rhombohedral GeTe, (11-20) surface plane, thickness t = 8.4 Å / DFT (LDA) / E_vac − E_CBM 4.20 eV; vs lab value: GeTe (R3m): electron affinity = 4.2 eV (2e+20 carriers per cm³, from Al-Al2O3-GeTe junction, tunnelling)
BiSb3Se2Te4, Pb substituting for Sb (site 1 of 3) in a sheet, 1 in 6 / r2SCAN+rVV10 / work function 5.30 eV
HfFe6Ge6 (hafnium iron germanide) (space group P6/mmm), (10-11) surface plane, thickness t = 11.3 Å / DFT-PBEsol (remark: not the ground state) / average nearest-neighbor distance ⟨dNN⟩ 2.445 Å / z_max − z_min of the slab's atomic positions 10.29 Å / shortest nearest-neighbor distance 2.311 Å
TaNbO5 (space group Pmn21), (100) surface, 5.8 Å film / CHGNet 0.3.0 (machine-learned potential) / surface energy 0.46 J/m²
SiO2 (space group P6222) / MACE-MPA-0 (machine-learned potential) / formation energy per atom -2.97 eV/atom; vs lab value: SiO2 (phase not stated): formation enthalpy = -910.9 kJ/mol (298.15 K, solid)
CuBaSbF (space group P4/nmm), (100) surface plane, thickness t = 6.8 Å / PBEsol+D3(BJ) / density of states within about 0.2 eV of the Fermi energy 0.599 states/eV per atom
HfZr2N3 (hafnium zirconium nitride) (space group Cm), neutral V_N (site 1 of 6), relative to the pure elements, supercell of 36 atoms / r2SCAN+D3(BJ)-ATM (remark: doubtful: it includes the strain energy of another functional's geometry) / energy of formation 3.82 eV
hexagonal LaCl3 / PET-OMAD-S (machine-learned potential) / formation energy per atom -2.01 eV/atom; vs lab value: formation enthalpy = -1071 kJ/mol (hexagonal)
SnSi2Ge3 (space group I-4m2) / DFT-PBE / computed width of the largest electronic gap close to EF 0.227 eV / computed HOMO-LUMO energy gap ΔEHL 0.227 eV
SnZnSe2 (tin zinc selenide) (space group R3m), nanosheet, 1 ML / PBE+D3(BJ) (remark: doubtful) / E_vac − E_CBM 4.86 eV
PbSnSrBaO6 (space group F-43m) / DFT-PBEsol / ρ 7.407 g/cm³ / average nearest-neighbor distance ⟨dNN⟩ 2.231 Å / cell length a 8.340 Å / mean separation ⟨d⟩ between barium and its 12 closest neighbors 2.949 Å / mean separation ⟨d⟩ between strontium and its 12 closest neighbors 2.949 Å
half-Heusler FeTiSb / WC / density of states within about 0.4 eV of the Fermi energy 0.950 states/eV per atom / spin polarization near the Fermi level -58.09 % / highest spin magnetic moment among all atomic sites 1.198 Bohr magnetons